| Crystal | Case | Functional | Remark | Result |
|---|---|---|---|---|
| amorphous oxide of In and Ga in the atomic ratio 1:1 | In atom (bonded to 5 O; 3.20 Å from the defect) at interstitial H (charge -1; as H on metal; nearest metals Ga at 1.6 Å, Ga at 2.0 Å, Ga at 2.8 Å, In at 3.2 Å and In at 3.2 Å) | r²SCAN | such values missed their lab check, which had only other elements; a learned potential made the glass; usually not the lowest form at this charge | ¹¹⁵In quadrupolar coupling constant C_Q -253 MHz; asymmetry parameter η of the electric field gradient tensor 0.06 |
| amorphous mixed oxide of indium, gallium and zinc in the atomic proportions 10:1:1 | In atom (bonded to 5 O at 2.06 to 2.21 Å) (the highest in coupling of 3 such), pristine, quenched model 1 | LAK on r2SCAN geometries | such values missed their lab check, which had only other elements; a learned potential made the glass; the sign means little, as η is near 1 | ¹¹⁵In quadrupolar coupling constant C_Q 256 MHz |
| amorphous mixed oxide of indium, gallium and zinc in the atomic proportions 1:4:1 | In atom (bonded to 6 O at 2.01 to 2.39 Å), pristine, quenched model 1 | HSE06 on r2SCAN geometries | such values missed their lab check, which had only other elements; a learned potential made the glass | ¹¹⁵In quadrupolar coupling constant C_Q -343 MHz |
| amorphous In-Ga-Zn oxide (In:Ga:Zn = 4:1:1) | In atom (bonded to 6 O; 3.77 Å from the defect) at an O vacancy (charge 0; the missing O was bonded to 3 In and 1 Ga; nearest metals Ga at 1.5 Å, In at 1.8 Å, In at 2.3 Å, In at 2.8 Å and In at 3.8 Å) | r²SCAN | such values missed their lab check, which had only other elements; a learned potential made the glass | ¹¹⁵In quadrupolar coupling constant C_Q 271 MHz; asymmetry parameter η of the electric field gradient tensor 0.17 |
| amorphous mixed oxide of indium, gallium and zinc in the atomic proportions 1:3:2 | In atom (bonded to 6 O; 3.81 Å from the defect) at an O vacancy holding one H (charge -1; as H on metal; the missing O was bonded to 1 In and 3 Ga; nearest metals Ga at 1.8 Å, Ga at 2.2 Å, In at 2.2 Å, Ga at 2.4 Å and Ga at 3.0 Å) | LAK on r2SCAN geometries | such values missed their lab check, which had only other elements; a learned potential made the glass; metals trap two of the electrons, and in HSE06 such forms are almost never as stable as charge +1; includes a lasting rearrangement of the glass; the sign means little, as η is near 1 | ¹¹⁵In quadrupolar coupling constant C_Q -169 MHz |
| amorphous InGaZnO4 (cooled at 3 K/ps) | In atom (bonded to 6 O; 2.77 Å from the defect) at interstitial H (charge +1; as a hydroxyl; nearest metals Ga at 2.3 Å, Ga at 2.7 Å, In at 2.8 Å, Zn at 2.9 Å and In at 3.0 Å) | r²SCAN | such values missed their lab check, which had only other elements; a learned potential made the glass; includes a lasting rearrangement of the glass | ¹¹⁵In quadrupolar coupling constant C_Q -192 MHz; asymmetry parameter η of the electric field gradient tensor 0.83 |
| amorphous mixed oxide of indium, gallium and zinc in the atomic proportions 1:1:2 | In atom (bonded to 5 O; 2.51 Å from the defect) at interstitial H (charge -1; as a hydroxyl; nearest metals In at 2.5 Å, In at 2.6 Å, Zn at 2.6 Å, Zn at 2.8 Å and In at 2.9 Å) | LAK on r2SCAN geometries | such values missed their lab check, which had only other elements; a learned potential made the glass; metals trap two of the electrons, and in HSE06 such forms are almost never as stable as charge +1 | ¹¹⁵In quadrupolar coupling constant C_Q 147 MHz |
| amorphous In2O3 | In atom (bonded to 5 O; 2.90 Å from the defect) at interstitial H (charge +1; as a hydroxyl; nearest metals In at 2.7 Å, In at 2.7 Å, In at 2.7 Å, In at 2.8 Å and In at 2.9 Å) | HSE06 on r2SCAN geometries | such values missed their lab check, which had only other elements; a learned potential made the glass | ¹¹⁵In quadrupolar coupling constant C_Q -94 MHz |
| amorphous mixed oxide of indium, gallium and zinc in the atomic proportions 3:1:2 | In atom (bonded to 6 O at 2.02 to 2.52 Å), pristine, quenched model 1 | LAK on r2SCAN geometries | such values missed their lab check, which had only other elements; a learned potential made the glass | ¹¹⁵In quadrupolar coupling constant C_Q -253 MHz |
| amorphous oxide of In and Ga in the atomic ratio 3:1 | In atom (bonded to 5 O; 2.90 Å from the defect) at interstitial H (charge +1; as a hydroxyl; nearest metals In at 2.5 Å, In at 2.7 Å, In at 2.7 Å, In at 2.9 Å and In at 3.0 Å) | LAK on r2SCAN geometries | such values missed their lab check, which had only other elements; a learned potential made the glass; includes a lasting rearrangement of the glass | ¹¹⁵In quadrupolar coupling constant C_Q 243 MHz |
| amorphous mixed oxide of indium, gallium and zinc in the atomic proportions 4:2:3 | In atom (bonded to 6 O; 3.97 Å from the defect) at interstitial H (charge +1; as a hydroxyl; nearest metals Zn at 2.4 Å, Zn at 2.5 Å, Ga at 2.6 Å, In at 2.7 Å and In at 2.8 Å) | LAK on r2SCAN geometries | such values missed their lab check, which had only other elements; a learned potential made the glass; the sign means little, as η is near 1 | ¹¹⁵In quadrupolar coupling constant C_Q -149 MHz |
| amorphous mixed oxide of indium, gallium and zinc in the atomic proportions 1:3:6 | In atom (bonded to 5 O; 3.85 Å from the defect) at an O vacancy (charge +2; the missing O was bonded to 1 Ga and 3 Zn; nearest metals Zn at 2.2 Å, Ga at 2.5 Å, Zn at 2.6 Å, Zn at 2.7 Å and Zn at 3.4 Å) | LAK on r2SCAN geometries | such values missed their lab check, which had only other elements; a learned potential made the glass; the sign means little, as η is near 1 | ¹¹⁵In quadrupolar coupling constant C_Q 194 MHz |